First-principles data

β-Ga2O3 (010) surface without adsorbates, Cl atom (in BCl2; bonded to B, and to Ga of the surface) of reacted BCl3 (split into BCl2 (on Ga and O) and Cl (on Ga)), at a coverage of 0.73/nm² by PBEsol ΔSCF on r2SCAN+rVV10 geometries (remark: not checked against measurements; the surface is metastable, as it has a lower form; other products may be lower) -> Cl 2p3/2 core-electron binding energy shift (ΔCEBE) relative to Cl bound to B in an isolated BCl3 molecule -1.12 eV
amorphous Si44O66 cell representing SiOₓ at x = 1.5, reaction Si-Si + HCl → Si-Cl + H-Si of one molecule with one Si-Si bond, lowest among the bonds of this kind examined by r2SCAN+rVV10 (remark: barely checked against measurements; the glass is a bond-switching model; probably about 0.2 eV too low, to judge by coupled cluster on molecules) -> ΔE‡ (relative to the separated gas molecule and glass) 0.70 eV
Hf segregated to the coincidence interface between Mo(001) and TiN(001), one solute per 0.79 nm² of interface, lattice-matched at 8:9 surface cells with a 45° twist, mismatch strain of -0.7% and -0.7% taken up by TiN by r2SCAN (remark: not checked against measurements; an idealized interface, with no sites tried inside the TiN) -> surface segregation energy, substitutional solute in bulk Mo to the TiN fracture surface, negative if bound 3.31 eV
CH2CH* → C2H2* + H* step on a η2-CuAl(001) slab with Al/Cu termination, Miller indices referred to axes b < c < a by optB88-vdW//rev-vdW-DF2 (remark: not checked against measurements) -> reaction energy with each species adsorbed separately 0.16 eV
a-In–Ga–Zn–O with cation ratio In:Ga:Zn = 1:4:1, O atom (bonded to 3 Ga; 3.69 Å from the defect) at interstitial H (charge +1; as a hydroxyl; nearest metals Ga at 2.4 Å, Ga at 2.6 Å, In at 2.6 Å, Zn at 2.8 Å and In at 3.3 Å) by HSE06 on r2SCAN geometries (remark: such values missed their lab check; a learned potential made the glass; includes a lasting rearrangement of the glass; the sign means little, as η is near 1) -> C_Q(¹⁷O) 6.39 MHz
α-cristobalite SiO2(101) with 4.9 single silanols per nm², band of the C-H stretch of CH bonded to two C and Ru (the higher in wavenumber of 2 such; one mode per cell) at the reacting site after the step Ru(chd)(CO)3 → Ru(chd)(CO)2* + CO (chd = 1,3-cyclohexadiene), 1.6 nm² cell by rev-vdW-DF2 (remark: the product may have lower forms) -> avg. bond length (stretching bonds) 1.093 angstrom
amorphous indium gallium oxide with an atomic In:Ga ratio of 2:1, O atom (bonded to 4 In; 3.12 Å from the defect) at an O vacancy holding two H (charge 0; as two H on metals; the missing O was bonded to 2 In and 2 Ga; nearest metals In at 1.9 Å, Ga at 2.1 Å, In at 2.1 Å, Ga at 2.9 Å and Ga at 3.4 Å) by r2SCAN (remark: such values missed their lab check; a learned potential made the glass; includes a lasting rearrangement of the glass) -> C_Q(¹⁷O) 1.63 MHz, quadrupole asymmetry parameter η 0.89
InP in #216, ordered alloy with aluminum at a site fraction x = 1/8 on the indium sublattice, neutral In7AlP8 supercell, space group F-43m, uniaxial tension along [111], all other stress components relaxed by r2SCAN -> shortest Al–P bond length at peak stress among bonds present in the unstrained crystal 2.41 angstrom, maximum Al–P bond length at peak stress (bonds as defined in the unstrained crystal) 2.92 angstrom, shortest In–P bond length at peak stress among bonds present in the unstrained crystal 2.56 angstrom, maximum In–P bond length at peak stress (bonds as defined in the unstrained crystal) 2.97 angstrom
InGaZnO4 in P2/m, Sn on Ga's site next to a vacancy of In, with its cations ordered, on the In site with 6 O neighbours at a mean 2.19 Å, net spin 1 μB at charge -1 and 0 μB at charge -2 by r2SCAN + one-dimensional multiphonon theory with HSE06 coupling (remark: the same atoms are lower as another defect; from an extrapolated curve; near or past the s-wave limit, so it only shows fast capture; such values missed their lab check badly, and real capture can be far faster) -> σ_p(T = 300 K) for direct multiphonon capture of a hole at a defect of charge -2 4.5e-14 cm²
the gas-phase protolysis PtF5I + HI → PtF4I2 + HF by PW6B95-D3(BJ)//ωB97X-D3(BJ) (remark: the same calculation in ωB97M-V missed its lab check on activation energies; a lower saddle may exist; one step's saddle wasn't found in DFT; strong spin-orbit coupling is left out) -> enthalpy change from the isolated reactants to the transition state of step 2 of 2 on the S = 1 surface at 298 K -157.2 kJ mol⁻¹
bilayer of BiTeCl (Te-Bi-Cl from the bottom) in AbC AcB stacking, site order: bottom to top, uppercase = anion by HSE06 on r2SCAN+rVV10 geometries (remark: not checked against measurements) -> VBM energy at 0.28 of the way from Γ to K, with the vacuum level above the slab set to zero -7.378 eV, VBM weight on layer 1 from the bottom 3 %, VBM weight on layer 2 from the bottom 97 %, CBM energy at the Γ point referenced to the top-surface vacuum level -5.922 eV, projected weight of the lowest-energy conduction band state on layer 1 from the bottom 96 %, projected weight of the lowest-energy conduction band state on layer 2 from the bottom 4 %
Zr at the Σ11 (113)[1-10] symmetric tilt grain boundary in fcc Al, most stable site, one solute atom per 0.93 nm² by r2SCAN (remark: may depend on the cell's size) -> distance between the zirconium solute and its closest aluminum neighbor 2.87 angstrom, Bader charge on the Zr solute atom 0.87 e, Voronoi volume of the Zr solute 17.5 Å^3
amorphous indium gallium oxide with an atomic In:Ga ratio of 1:5, O atom (bonded to 1 In and 2 Ga; 1.70 Å from the defect) at interstitial H (charge +1; as a hydroxyl; nearest metals Ga at 2.4 Å, In at 2.6 Å, Ga at 2.7 Å, Ga at 2.9 Å and Ga at 3.0 Å) by HSE06 on r2SCAN geometries (remark: such values missed their lab check; a learned potential made the glass) -> C_Q(¹⁷O) -3.73 MHz
gaseous Ga(C5Me5)Me, name: methyl(pentamethylcyclopentadienyl)gallium by G0W0@ωB97X-D3(BJ)//ωB97X-D3(BJ) (remark: not checked against measurements) -> electron binding energy of occupied level 7, numbered downward from the highest with degenerate levels taken together 11.6 eV, electron binding energy of occupied level 8, numbered downward from the highest with degenerate levels taken together 12.4 eV, electron binding energy of occupied level 9, numbered downward from the highest with degenerate levels taken together 12.8 eV, electron binding energy of occupied level 10, numbered downward from the highest with degenerate levels taken together 13.2 eV, electron binding energy of occupied level 11, numbered downward from the highest with degenerate levels taken together 13.5 eV, electron binding energy of occupied level 12, numbered downward from the highest with degenerate levels taken together 13.8 eV
IrSi in Pnma, interstitial Br, Br takes a site of Si and pushes that atom out, under 1 bar of Br2, if no compound forms by r2SCAN+rVV10 on rescaled r2SCAN geometries (remark: not checked against measurements; the lowest interstitial has a host atom off its site, which may take a high barrier to reach; the small cell strains the interstitial, raising its energy) -> log10 of the equilibrium concentration of dissolved Br in atoms per host atom at 100 °C -82.3, log10 of the equilibrium concentration of dissolved Br in atoms per host atom at 400 °C -47.5, log10 of the equilibrium concentration of dissolved Br in atoms per host atom at 800 °C -31.3
CH2C(CH2)N on Hf/N-terminated HfN(100) by optB88-vdW//rev-vdW-DF2 (remark: the same calculation in rev-vdW-DF2 missed its lab check) -> E_form (ref. CH4(g), NH3(g), H2(g)) 1.78 eV
InAlP2 in P-4m2, Pb on In's site by r2SCAN with HSE06 band edges (remark: such peaks were too low in GaN; this method missed its lab check on levels) -> E_em (radiative h⁺ capture, initial charge 0) 1.22 eV
amorphous gallium zinc oxide with an atomic Ga:Zn ratio of 5:1, O atom (of a hydroxyl; neighbours Ga at 1.86 Å (which has 4 O), Ga at 1.90 Å (5 O); H at 0.983 Å; 0.98 Å from the defect) at interstitial H (charge +1; as a hydroxyl; nearest metals Ga at 2.4 Å, Ga at 2.6 Å, Ga at 2.6 Å, Ga at 2.8 Å and Ga at 3.4 Å) by r2SCAN with half a core hole (remark: such values missed their lab check; a learned potential made the glass; includes a lasting rearrangement of the glass) -> O K-edge XAS onset shift vs. the same atom in the defect-free structure 1.49 eV, O K-edge XAS centroid shift vs. the same atom in the defect-free structure 1.32 eV
gas-phase oxidative-addition pathway from Mo(CH2CHCHCH2)2 + SiH2Cl2 to Mo(CH2CHCHCH2)2(SiH2Cl)Cl by ωB97M-V//ωB97X-D3(BJ) (remark: this method missed its lab check on activation energies; a lower saddle may exist) -> activation enthalpy at 298 K relative to the separated reactants on the triplet surface -10.0 kJ mol⁻¹
gas-phase ligand-exchange reaction SnHCl3 + SiH4 → SnH2Cl2 + SiH3Cl by ωB97M-V//ωB97X-D3(BJ) -> Eckart tunneling coefficient of the highest-lying transition state at 100 °C 1.1, Eckart tunneling coefficient of the highest-lying transition state at 200 °C 1, Eckart tunneling coefficient of the highest-lying transition state at 300 °C 1, Eckart tunneling coefficient of the highest-lying transition state at 400 °C 1
interstitial hydrogen in amorphous indium antimony oxide (In:Sb = 5:1) by DD-PBE0 (remark: a learned potential made the glass; leaves out levels buried in the valence band) -> σ(occupied KS H level) over sites, q = -1 0.18 eV
TiC in Fm-3m, added Re atom, having taken the site of one Ti, which it pushed off by r2SCAN -> q_Bader(Re) 1.13 e, magnetic moment on the Re atom 0 μB, V_rel 24.3 Å^3, shortest rhenium-carbon distance 1.94 angstrom, shortest rhenium-titanium distance 2.35 angstrom
the transition state of the gas-phase protolysis Ru(C2H5)Cp(CO)2 + CH3OH → Ru(CH3O)Cp(CO)2 + C2H6, singlet path, step 1 of 2 by ωB97X-D3(BJ) -> imaginary-mode wavenumber (magnitude) 1384 cm^-1, d(C–O) of the additional bond between the reactants 1.60 angstrom, Mayer bond order of the extra carbon–oxygen bond connecting the two reactant fragments 0.51, Hirshfeld group charge Q of the atoms originating from the first reactant -0.12 e
Si-I, gallium–sulfur defect pair (Ga_{Si}–S_{Si}), lowest-energy structure taken separately for each charge by HSE06 -> E_f(strained) − E_f(unstrained) for q = +1 at E_F = E_VBM, hydrostatic ΔV/V_0 = -1.5% 26 meV, E_f(strained) − E_f(unstrained) for q = +1 at E_F = E_VBM, hydrostatic ΔV/V_0 = +1.5% -28 meV, formation energy shift for q = +1 at E_F = E_V under -2% in-plane biaxial strain on (001), energetically preferred orientation 124 meV, formation energy shift for q = +1 at E_F = E_V under +2% in-plane biaxial strain on (001), energetically preferred orientation 106 meV, change in defect formation energy at -1% strain under uniaxial stress along [110] for charge state +1, most favorable orientation, Fermi level at the VBM 80 meV, change in defect formation energy at +1% strain under uniaxial stress along [110] for charge state +1, most favorable orientation, Fermi level at the VBM 24 meV
the aqueous cleavage of the B-N bond of B(NH2)2-NHB(NH2)2 (a cluster model of boron nitride) by OH⁻, 3 further explicit waters, etchant at 1 mol/L, associative path by ωB97M-V/SMD//B3LYP-D4 (remark: this method missed its lab check) -> relative electronic energy of the product complex (separated reactants set to zero) -73.6 kJ mol⁻¹
Zn2SnO4 in #91, gallium substituting for tin by HSE06 (remark: the host's gap may be too narrow; not checked against measurements) -> transition level (+1/-1) above E_v 0.91 eV, transition level (+1/-1) below E_c 2.40 eV
Ga on Hf's site near the interface of amorphous HfO2 on amorphous InGaZn4O7, 6.0 Å into the amorphous HfO2 from interface 2, at a site bonded to 6 O, Fermi level at the VBM of amorphous InGaZn4O7, against α-Ga and hcp Hf by HISS (remark: one site in one model; a charge may be bound only by the small cell; a hybrid's energy for a metal is a doubtful reference; not checked against measurements) -> defect formation energy in charge state 0 7.44 eV
gaseous MoCp(OMe), name: (cyclopentadienyl)(methoxo)molybdenum by CCSD(T)//ωB97X-D3(BJ) (remark: not checked against measurements) -> vertical ionization energy 6.17 eV, IP_ad 5.97 eV, VEA 0.50 eV, AEA 0.57 eV, anion vertical detachment energy 0.55 eV
wurtzite GaN in P63mc, Zn on Ga's site next to a vacancy of Ga, charge -1, spin 3/2, about C1 symmetry, nucleus: Zn with 4 N at 1.97 to 2.04 Å, part of the defect, 1.97 Å from the atom with the most spin by HSE06 (remark: the isotropic part lacks core polarization) -> a_iso(⁶⁷Zn) -6.76 MHz, axial component (A∥ − A_iso)/2 of the ⁶⁷Zn hyperfine tensor -0.71 MHz
reaction of Ru(CH3O)F4 with CH3OH to form Ru(CH3O)2F3 and HF in the gas phase by ωB97X-D3(BJ) -> r(Ru–F) of the reacting bond in the first reactant 1.84 angstrom, Mayer bond order (MBO) of the reactive Ru–F bond in the first reactant 0.86, atomic charge of Ru in the first reactant from Hirshfeld population analysis 0.96 e, H–O interatomic distance for the bond undergoing reaction in the second reactant 0.96 angstrom, MBO of the reacting H–O bond in reactant 2 0.98
alpha-Al2O3 in R-3c, Ge on Al's site next to La on Al's site, charge +2, spin 1/2, about C1 symmetry, nucleus: Al with 6 O at 1.78 to 2.03 Å, 1.99 Å from the atom with the most spin by DD-PBE0 on HSE06 geometries -> ²⁷Al C_Q -5.71 MHz, Voronoi spin population of the atom -0.008 electrons
NbC in #225, oxygen interstitial defect, O on the C site with the host atom pushed off it, p(H2O) = p(H2) = 1 bar, assuming no compound formation by PBEsol on rescaled r2SCAN geometries (remark: not checked against measurements; the defect's cell may have distorted, which slightly raises its energy) -> log10 of the equilibrium concentration of dissolved O in atoms per host atom at 100 °C -53.0, log10 of the equilibrium concentration of dissolved O in atoms per host atom at 400 °C -29.7, log10 of the equilibrium concentration of dissolved O in atoms per host atom at 800 °C -18.7